Calculated properties

| Formula | Case | Theory | Remark | ΔBE(C 1s) relative to C bound to 3 H and N in TDMASn vapor [eV] |
|---|---|---|---|---|
| α-cristobalite SiO2(101) with 2.4 OSiMe3 and 2.4 OH per nm² | C atom (in C2H6N; bonded to 3 H and N; C-N 1.47 Å; one of 2 alike) of reacted Sn(NMe2)4 (split into C4H12N2Sn (with no bond to the surface), C2H6N (on Si) and C3H9N (with CH3 from the slab, with no bond to the surface)), coverage 0.61 per nm² | PBEsol ΔSCF on r²SCAN+rVV10 geometries | not checked against measurements; one of several forms of this termination; other products may be lower | -1.38 |